Simulation summary

Within LDA, Zr2GeAsTe2 [P-4m2] is found to have a mean atomic volume of 20.7 Å3/atom.

Within AM05, Ga2F3 [C2/m] is found to have a mean atomic volume of 14.6 Å3/atom.

Ge3Si2C3 [Fmm2] was studied in MACE-MPA-0 (machine-learned potential), where its mean atomic volume equals 13.8 Å3/atom.

AlAgBaF6 [P312] (pressure: 1.5 GPa) was studied in r²SCAN, where its ΔV/V0 equals -2.635 %.

Within r²SCAN, VRu3 [Pm-3m] is found to have a compression modulus of 300 GPa.

Within LDA, Al5PdMn4 [P4/mmm] is found to have a magnetic moment per atom of 0.83 μB per atom.

Tl2MgSe4 [P-42m] was studied in HSE, where its ΔEf equals -0.56 eV atom⁻¹.

Within HSE, CaMg5As4 [P-3m1] (+2% biaxial strain in the (0001) plane, other dimensions held) is found to have a ⟨dNN⟩ of 2.738 Å, a min. Ca–1NN distance of 3.113 Å and a maximum distance from Ca to its first-shell neighbors of 3.113 Å.

Ni3Mg2As [R-3m] was studied in PET-OMat-S (machine-learned potential) (remark: without LO-TO splitting), where its highest-frequency Γ mode without LO–TO splitting equals 344 cm⁻¹.

Within r²SCAN, CdBH5 [C2/c] (in the ZnBH5 lattice) is found to have a calculated band-gap energy of 2.85 eV.

FeCoPdNi [P2/m] (+1% biaxial strain in the (001) plane, other dimensions held) was studied in AM05, where its average DOS within approximately ±0.2 eV of the Fermi level equals 0.978 states/eV per atom, its mean Fermi velocity ⟨vF⟩ equals 3.059 10⁵ m/s, its degree of spin polarisation around EF equals -69.43 % and its maximum spin magnetic moment on a single atom equals 2.837 Bohr magnetons.

Ag3RuNb2 [P63/mmc] was studied in PET-OMat-S (machine-learned potential), where its C44 equals 37.65 GPa, its Voigt-Reuss-Hill Poisson ratio ν_VRH equals 0.372, its aggregate compressional wave velocity VP equals 4.525 km/s, its transverse acoustic velocity vT in polycrystalline form equals 2.042 km/s and its θD^el equals 264.3 K.

Within LDA+U, PuNaCO5 [P63/mmc] (+1.2% (11-20) biaxial strain) is found to have a maximum spin magnetic moment on a single atom of 2.385 Bohr magnetons.

Within PBEsol+DMFT, PtMnTe [R3m] is found to have a largest long-lived d-shell local moment in the paramagnetic state of 4.171 Bohr magnetons and a largest instantaneous d-electron local moment of 4.231 Bohr magnetons.

SbGaO2Se [P4mm] was studied in GGA-PBEsol, where its lowest zone-centre optic mode frequency (negative when imaginary) equals 73.93 cm⁻¹, its mean electronic dielectric constant ε∞ equals 9.234, its absorption edge at α = 10 μm⁻¹ equals 2.207 eV, its reflectance (589 nm) equals 34.35 %, its refractive index at 589 nm equals 3.790 and its optical constant k at λ = 589 nm equals 0.388.

Within r²SCAN, MgAuB4 [P6/mmm] is found to have a ΔEf of 0.25 eV atom⁻¹.

Within GGA-PBEsol, ordered In0.4Ga0.2Al0.4As [I-4m2] is found to have a calculated lowest direct bandgap of 0.496 eV.

MgIr2Si2 [Pmmn] was studied in GGA-PBEsol, where its ΔEf equals -0.56 eV atom⁻¹.

Within MS0, AuScTe2 [R-3m] is found to have an average DOS within approximately ±0.2 eV of the Fermi level of 0.146 states/eV per atom.

ordered Cd0.25Mg0.5Zn0.25S [P3m1] was studied in optPBE-vdW, where its lowest zone-centre optic mode frequency (negative when imaginary) equals 38.42 cm⁻¹.

AlAuPt2 [P4/mmm] was studied in MACE-MPA-0 (machine-learned potential), where its mean atomic volume equals 15.6 Å3/atom.

ordered Li3As0.5Sb0.5 [P-6m2] was studied in GGA-PBEsol, where its electron effective mass equals 0.28 mₑ.

Within HSE, ordered K2PtTe1.5Se0.5 [Cm] (biaxially strained by +1.6% in the (100) plane, cell otherwise fixed) is found to have a calculated lowest direct bandgap of 1.884 eV.

PtSnSe4 [C2/m] was studied in rev-vdW-DF2, where its ΔEf equals -0.38 eV atom⁻¹.